a free-standing (110) film of 6 cation layers cut from rutile (P42/mnm) TiO2, 2×1 cell, bare, doped with 1 Si for Ti per 38 Å² cell, dopants in the middle layers by PBEsol on r2SCAN+rVV10 geometries (remark: not checked against measurements) -> solution energy (taking up α-cristobalite and giving off rutile TiO2) 0.893 eV per Si, magnitude of the change on doping in the vacuum-level step 0.16 eV